Relaxed structures from a DFT study of these cases:
- bulk polar (Pca21) Hf0.5Zr0.5O2; ordered alloy, stress-free
- bulk rock-salt TiN; stress-free
- a shorted capacitor of polar (Pca21) Hf0.5Zr0.5O2 (001) between Ti-ended TiN(111) electrodes; 8 cation planes thick, ordered alloy, rock-salt TiN strained to fit the film, abrupt single-domain model

They can include metastable forms, forms that only their symmetry keeps from distorting, and reference structures, such as a clean host or a free molecule. Many lattices were held, and may come from another functional. Learned potentials proposed many of the starting structures, and made any amorphous part.

A periodic stack of film and electrode (1 H, 24 Hf, 30 N, 96 O, 40 Ti and 24 Zr atoms), relaxed in r2SCAN+rVV10 with its third lattice vector free:
215
Lattice="5.2453 0 0 0.0046 15.1053 0 0.8646 -7.732 29.9583" pbc="T T T"
Zr 2.62 12.484 0.039
O 0.841 1.419 0.727
O 3.492 5.872 0.708
O 3.477 0.754 0.822
O 0.878 6.482 0.756
O 3.519 10.89 0.81
O 0.882 11.449 0.758
O 4.106 3.416 1.057
O 1.474 3.843 1.063
O 4.13 8.473 1.117
O 1.491 13.874 1.096
O 1.483 8.866 1.211
O 4.163 13.519 1.178
Hf 0.211 2.442 2.413
Zr 2.831 4.823 2.409
Zr 2.848 -0.235 2.493
Hf 0.246 7.496 2.47
Zr 2.857 9.839 2.499
Hf 0.236 12.505 2.457
O 1.943 1.446 3.199
O 4.597 5.825 3.201
O 1.966 6.483 3.222
O 1.993 11.53 3.216
O 4.589 0.805 3.26
O 4.629 10.849 3.257
O 3.879 3.454 3.657
O 1.241 3.807 3.665
O 3.917 8.465 3.716
O 3.91 13.501 3.731
O 1.253 13.874 3.708
O 1.273 8.846 3.751
Hf 5.138 -0.246 4.998
Zr 2.519 2.435 4.964
Hf 5.14 4.79 4.955
Zr 2.525 7.469 5.008
Hf 5.151 9.824 5.016
Zr 2.528 12.508 5.011
O 3.385 0.736 5.713
O 0.769 1.424 5.74
O 3.4 5.774 5.706
O 0.767 6.459 5.745
O 3.394 10.805 5.723
O 0.774 11.495 5.762
O 4.109 3.418 6.219
O 1.462 3.803 6.22
O 4.102 -1.617 6.275
O 1.455 -1.231 6.26
O 4.105 8.454 6.269
O 1.465 8.835 6.279
Zr 2.848 -0.238 7.528
Hf 0.225 2.446 7.505
Zr 2.844 4.788 7.503
Hf 0.238 7.486 7.525
Zr 2.854 9.841 7.538
Hf 0.24 12.525 7.539
O 1.98 1.464 8.227
O 4.598 0.769 8.268
O 4.601 5.815 8.258
O 1.979 6.491 8.255
O 4.621 10.835 8.272
O 1.995 11.542 8.251
O 3.916 -1.605 8.812
O 1.271 -1.213 8.804
O 3.907 3.434 8.755
O 1.267 3.817 8.76
O 3.921 8.471 8.805
O 1.277 8.849 8.811
Zr 2.528 2.411 10.046
Hf 5.153 4.795 10.016
Zr 2.515 -2.573 10.079
Hf 5.117 -0.252 10.07
Zr 2.533 7.483 10.059
Hf 5.147 9.82 10.061
O 0.732 1.451 10.74
O 3.404 0.757 10.834
O 3.418 5.804 10.777
O 0.79 6.455 10.836
O 3.406 10.818 10.794
O 0.775 11.498 10.783
O 1.431 -1.223 11.337
O 4.1 3.449 11.256
O 1.457 3.813 11.292
O 4.074 -1.607 11.365
O 4.125 8.456 11.35
O 1.48 8.84 11.35
Hf 5.456 2.473 12.524
Zr 2.855 4.799 12.55
Hf 5.474 -2.606 12.574
Hf 5.524 7.496 12.601
Zr 2.892 9.833 12.606
Zr 2.818 -0.283 12.7
O 1.914 1.477 13.15
O 1.995 11.52 13.33
O 4.615 5.84 13.377
O 1.984 6.462 13.403
O 4.651 10.785 13.357
O 4.498 0.904 13.521
O 3.952 3.457 13.738
O 1.182 -1.225 13.837
O 1.329 3.779 13.826
O 3.98 -1.743 13.878
O 4 8.424 13.9
O 1.374 8.858 13.906
Zr 2.601 2.23 14.958
Hf 5.201 4.739 15.05
Zr 2.442 -2.478 15.113
Hf 5.145 9.773 15.139
Hf 4.845 -0.276 15.173
Zr 2.55 7.491 15.184
O 3.824 -3.971 16.023
O 1.003 1.127 15.964
O 1.179 -3.945 16.077
O 3.92 3.605 16.144
O 1.263 6.049 16.085
O 3.9 6.122 16.122
O 0.996 -1.474 16.33
O 1.311 3.519 16.347
O 1.235 8.622 16.436
O 3.905 8.631 16.42
O 3.769 1.14 16.46
O 3.727 -1.505 16.58
Zr 2.255 -0.078 17.231
Hf 5.116 -2.922 17.424
Hf 5.145 2.497 17.435
Zr 2.593 4.843 17.43
Hf 5.231 7.214 17.389
Zr 2.581 9.939 17.548
O 0.78 -4.528 18.667
O 3.43 -3.275 18.685
O 0.868 1.141 18.686
O 3.421 2.822 18.664
O 0.743 -1.705 18.865
O 3.34 -0.199 18.947
Ti 4.242 4.348 19.944
Ti 4.267 -4.747 19.999
Ti 1.712 2.841 19.984
Ti 1.6 5.91 19.975
Ti 1.555 8.94 20.045
Ti 1.656 -3.212 20.075
Ti 4.204 -1.718 20.112
Ti 1.58 -0.2 20.14
Ti 4.204 1.322 20.071
Ti 4.198 7.367 20.053
N 5.143 2.836 21.113
N 2.497 4.359 21.119
N 5.107 5.867 21.088
N 2.445 7.397 21.1
N 2.491 -4.721 21.191
N 5.122 -3.209 21.181
N 2.467 -1.695 21.232
N 5.083 -0.196 21.205
N 2.485 1.329 21.181
N 5.075 8.878 21.157
Ti 0.753 1.34 22.349
Ti 3.367 2.852 22.328
Ti 0.728 4.357 22.287
Ti 3.352 5.855 22.291
Ti 0.734 7.37 22.322
Ti 3.343 8.876 22.342
Ti 0.694 -4.715 22.388
Ti 3.357 -3.21 22.369
Ti 0.747 -1.694 22.418
Ti 3.381 -0.175 22.379
N 4.248 4.356 23.539
N 4.246 -4.774 23.581
N 1.521 -3.213 23.605
N 4.26 -1.638 23.588
N 1.617 -0.184 23.635
N 4.242 1.336 23.587
N 1.624 2.842 23.561
N 1.607 5.864 23.552
N 4.219 7.375 23.571
N 1.607 8.895 23.6
H 3.344 -3.193 24.568
Ti 5.108 -6.23 24.844
Ti 2.502 1.318 24.841
Ti 5.111 2.83 24.811
Ti 2.494 4.366 24.775
Ti 5.082 5.867 24.779
Ti 2.478 7.366 24.808
Ti 2.498 -4.699 24.865
Ti 5.059 -3.21 24.891
Ti 2.49 -1.706 24.88
Ti 5.104 -0.174 24.875
N 0.775 4.349 25.947
N 3.332 -6.233 26.044
N 3.389 2.852 25.967
N 3.348 5.852 25.968
N 5.948 7.37 26.021
N 5.996 -4.718 26.072
N 5.97 -1.667 26.081
N 3.353 -0.169 26.064
N 5.977 1.331 26.05
N 3.376 -3.227 26.475
Ti 4.284 4.35 27.041
Ti 1.665 2.843 27.073
Ti 1.614 5.87 27.074
Ti 4.139 7.343 27.147
Ti 1.554 -6.237 27.187
Ti 4.275 -4.798 27.21
Ti 1.578 -3.179 27.175
Ti 4.254 -1.645 27.209
Ti 1.638 -0.159 27.215
Ti 4.192 1.368 27.197
O 2.564 4.375 28.236
O 5.186 2.933 28.275
O 5.103 -6.428 28.439
O 2.327 7.286 28.421
O 2.335 1.404 28.523
O 4.997 5.851 28.462
Zr 3.442 -5.356 29.915
Hf 6.041 -2.834 29.945
Zr 3.405 -0.258 29.896
Hf 6.068 2.094 29.94
Hf 5.977 7.233 29.857
